{"compound": "β-Si3N4(0001) surface terminated with 6.0 NH2 and 6.0 NH per nm²", "system": "band of the scissor of NH2 bonded to Hf and Si (the higher in wavenumber of 2 such; one mode per cell) at the reacting site after the step N-H* + Hf(OMe)4 → N-Hf(OMe)3* + MeOH, 1.5 nm² per periodic cell", "method": "rev-vdW-DF2", "remark": "not checked against measurements; the product may have lower forms", "per-cell infrared absorption intensity for light polarized normal to the surface [km/mol]": 15}
{"compound": "reaction Al(CH3CH(CH2)CH3)3* + Ti(N(CH3)2)2Cl2* → Al(CH3CH(CH2)CH3)3Cl* + Ti(N(CH3)2)2Cl* on Al-terminated γ-TiAl(110)", "method": "RPBE//rev-vdW-DF2", "Ea relative to separately adsorbed reactants [eV]": 0.37}
{"compound": "Mo3Al", "space_group": "Pm-3n", "system": "H_i center, another low-energy site, H with 3 Mo and 1 Al neighbors, 1.70 Å from the nearest ideal Mo lattice position", "method": "r2SCAN", "d_min(H-Mo) [Å]": 1.77, "d_min(H-Al) [Å]": 1.80}
{"compound": "the gas-phase dissociative ionization e⁻ + ZnEt(nBu) → ZnEt⁺ + nBu + 2 e⁻", "method": "PBE0-D3(BJ)//ωB97X-D3(BJ)", "remark": "not checked against measurements", "reaction threshold energy from thermochemistry at 0 K [eV]": 9.71}
{"compound": "amorphous indium gallium zinc oxide with an atomic ratio of In:Ga:Zn = 1:1:4", "system": "Zn atom (bonded to 4 O; 3.95 Å from the defect) at interstitial H (charge -1; as a hydroxyl; nearest metals Zn at 2.5 Å, Zn at 2.5 Å, Zn at 2.5 Å, Zn at 2.6 Å and Zn at 3.1 Å)", "method": "r2SCAN", "remark": "such values missed their lab check; a learned potential made the glass; metals trap two of the electrons, and in HSE06 such forms are almost never as stable as charge +1", "C_Q(⁶⁷Zn) [MHz]": 20.3, "EFG asymmetry parameter η": 0.76}
{"compound": "dissociation of adsorbed AlHF2 into adsorbed AlF2 and H on Ir(111)", "method": "r2SCAN+rVV10//rev-vdW-DF2", "remark": "the same calculation in rev-vdW-DF2 missed its lab check; a bond is so stretched that an adsorbate may be little more than its pieces; no saddle was found on the path", "Ea along the proposed path (from the adsorbed reactant) [eV]": 0.23}
{"compound": "single gas-phase pair of neutral Cu and Ga atoms", "system": "classical trajectories on the repulsive branch of the lowest potential curve found, at the stated c.m. energy", "method": "scalar-relativistic r2SCAN", "remark": "not checked against measurements", "transport cross section at 100 eV [Å²]": 3.57, "transport cross section at 300 eV [Å²]": 2.27, "transport cross section at 1000 eV [Å²]": 1.22, "transport cross section at 3000 eV [Å²]": 0.616}
{"compound": "CC(O)O* → CO2* + C* on Rh(211)", "method": "optB88-vdW//rev-vdW-DF2", "remark": "the same calculation in rev-vdW-DF2 missed its lab check", "forward barrier Ea,fwd, referenced to the adsorbed reactant [eV]": 0.89}
{"compound": "Al dissolved interstitially in amorphous silicon nitride SiN:H with 20% H", "system": "averaged over the lowest-energy site in each cell", "method": "DD-PBE0 on r2SCAN geometries", "remark": "not checked against measurements; the glass is a bond-switching model; an electronic state is unsure; charge or spin leaves the guest in some cells; the guest binds to a flaw of the glass in some cells", "ε(+1/0) − Ev [eV]": 4.23}
{"compound": "the aqueous conversion of [Zr(C2O4)(OH)3(H2O)]⁻ (distorted octahedral, singlet, ligand bound by 2 carboxyl O) to [Zr(C2O4)(OH)3(H2O)2]⁻ (pentagonal bipyramidal, singlet, ligand bound by 2 carboxyl O)", "system": "balanced by liquid water; ligand, in any protonation state: oxalate", "method": "r2SCAN-D4/SMD//B3LYP-D4 with no outer waters", "remark": "not checked against measurements", "standard Gibbs free energy change at 25 °C [kJ mol⁻¹]": 23.2}
{"compound": "CoSi2", "space_group": "Fm-3m", "system": "Mn on Si's site", "method": "RPBE + defect scattering theory", "remark": "not checked against measurements; it's magnetic in only some functionals", "residual resistivity per atomic percent in the dilute limit [μΩ cm per at.%]": 18.7}
{"compound": "amorphous ternary oxide containing gallium and zinc in a mole ratio of 1 to 2", "system": "O atom (bonded to 1 Ga and 2 Zn; 2.54 Å from the defect) at interstitial H (charge -1; as H on metal; nearest metals Zn at 1.7 Å, Zn at 1.7 Å, Zn at 2.6 Å, Ga at 2.6 Å and Zn at 3.4 Å)", "method": "r2SCAN", "remark": "not checked against measurements; a learned potential made the glass; usually not the lowest form at this charge; without the cell's charged background, about 0.2 eV higher per unit of positive charge; with the core hole its sign may differ", "initial-state ΔBE(O 1s) vs. the O mean in the defect-free film [eV]": -0.12, "O 1s binding energy shift in the initial-state approximation, relative to the same atom without the defect [eV]": -0.03}
{"compound": "SiCH3 adsorption on Si-terminated MnP-type RhSi(011), axes ordered b < a < c", "method": "optB88-vdW//rev-vdW-DF2", "remark": "the same calculation in rev-vdW-DF2 missed its lab check", "formation energy relative to CH4(g), SiH4(g) and H2(g) [eV]": -0.43}
{"compound": "reaction 3 RhCp(CO)2(g) + 4 SiH3N(CH3)2(g) → Rh3Si4(s) + 3 CpH(g) + 4 CH3NCH2(g) + 6 CO(g) + 13/2 H2(g)", "method": "CCSD(T) with measured sublimation enthalpies and rev-vdW-DF2's formation energy of the solid", "ΔHr at 298 K [eV]": 1.65}
{"compound": "alpha-quartz SiO2", "space_group": "P3221", "system": "Pd on Si's site, in its lowest form at each charge", "method": "HSE06", "remark": "the spin is unsure; not checked against measurements", "acceptor ionization energy (0/-1) [eV]": 2.70, "∂(ε(0/-1) − E_VBM)/∂P [meV/GPa]": 110, "pressure coefficient of the (0/-1) transition level relative to the conduction band, as depth below the CBM [meV/GPa]": -5}
{"compound": "amorphous TiO2 film surface with an areal OH density of 4.1/nm²", "system": "reaction HfCl4 → HfCl3* + Cl*, in-plane cell area 1.46 nm²", "method": "optB88-vdW//r2SCAN+rVV10", "remark": "not checked against measurements; one patch of a glass that a learned potential made; other bonds change too", "reaction energy to the adsorbed products, relative to the separated reactants [eV]": -1.56}